| Compound | Space group | System | Functional | Remark | Formation energy E_f [eV] |
|---|---|---|---|---|---|
| trigonal Ti3Sr2BaO9 | P-3m1 | neutral Ti vacancy (V_Ti) (site 1 of 2), 30-atom host supercell, chemical potentials taken from the elemental phases | r2SCAN | - | 15.87 |
| cubic potassium fluorosilicate | - | neutral K vacancy (V_K), 36-atom host supercell, chemical potentials taken from the elemental phases | PBE+D3 | doubtful: it includes the strain energy of another functional's geometry | 7.45 |
| cristobalite-type BPO4 | I-4 | neutral B vacancy, 48-atom cell, from the pure elements | PBE | - | 11.21 |
| Ba2BiSbO4Cl2 | Amm2 | neutral Cl vacancy (21-fold site), 30-atom cell, from the pure elements | PBE | - | 4.09 |
| tetragonal KFeF3 (potassium iron(II) fluoride) | I4/mcm | neutral O at an interstitial site (O_i), 30-atom host supercell, chemical potentials taken from the elemental phases | PBEsol | - | -1.57 |
| NbMoSe4 | P-6m2 | neutral Mo-on-Nb antisite, 24-atom cell, from the pure elements | rev-vdW-DF2 | - | 0.52 |
| monoclinic BiSb3S2Te4 | Cm | neutral Bi on the Te site (Bi_Te) (site 3 of 4), 30-atom host supercell, chemical potentials taken from the elemental phases | PET-OMAD-S+D3(BJ) (machine-learned potential) | - | 0.83 |
| monoclinic Sn4S5Se2Te | Cm | neutral S vacancy (V_S) (site 4 of 4), 24-atom host supercell, chemical potentials taken from the elemental phases | r²SCAN+D3(BJ)-ATM | doubtful: it includes the strain energy of another functional's geometry | 1.72 |
| Ba2SrHfTi2O9 | P3m1 | neutral Sr interstitial, 30-atom cell, from the pure elements | PBE | - | 4.97 |
| GaInTe2 | - | neutral In vacancy (V_In) in a sheet, 36-atom host supercell, chemical potentials taken from the elemental phases | PBEsol | - | 2.49 |
| cubic Cd2LaCa | Fm-3m | neutral La on the Cd site (La_Cd), 32-atom host supercell, chemical potentials taken from the elemental phases | PBEsol | - | 1.69 |
| hexagonal W2TaN3 | P-6m2 | neutral H at an interstitial site (H_i), 24-atom host supercell, chemical potentials taken from the elemental phases | PBEsol | doubtful: it includes the strain energy of another functional's geometry | 1.40 |